Q: What does PBEsol on HSE06 geometries give for a nearest-neighbor v_O–Si_Hf pair in o-HfO2 (Pca2_1) (+1 charge state, spin-1/2, at the O site with 4 Hf neighbors at an average distance of 2.18 Å, near-C1 symmetry) (remark: the electron may be partly the host's own)?
A: The net spin on all the Hf atoms is 0.67 electrons, the net spin on all the O atoms is 0.33 electrons and the net spin on all the Si atoms is 0.00 electrons.

Q: What does HSE06 hybrid DFT give for the point defect Zn_Hf in hafnon (HfSiO4) (charge state -1, total spin 1/2, point group approx. Cs) (remark: this charge is never the stable one)?
A: The net spin on all the Hf atoms is -0.01 electrons, the net spin on all the O atoms is 1.03 electrons, the net spin on all the Si atoms is -0.01 electrons and the net spin on all the Zn atoms is 0.00 electrons.

Q: What does r2SCAN on HSE06 geometries give for N on O's site next to Sc on Hf's site in HfZrO4 (Pc) (polar orthorhombic phase, Hf and Zr in alternate (001) planes, charge +3, spin 1/2, on the O site with 2 Hf and 1 Zr at a mean 2.11 Å, about C1 symmetry)?
A: The net spin on all the Hf atoms is 0.00 electrons, the net spin on all the N atoms is 0.55 electrons, the net spin on all the O atoms is 0.42 electrons, the net spin on all the Sc atoms is 0.01 electrons and the net spin on all the Zr atoms is 0.02 electrons.